DFT results

r²SCAN run on rutile TiO2 in P42/mnm, Ru on Ti's site, net spin 2 μB at charge 0 and 1 μB at charge -1 (remark: depends on the cell's size; the host also self-traps holes; such energies were too low in their lab check) finished: vertical emission energy for recombination of a valence band hole with the defect in charge state -1 = 0.98 eV, Franck-Condon photoionization energy for hole release from charge 0 = 2.10 eV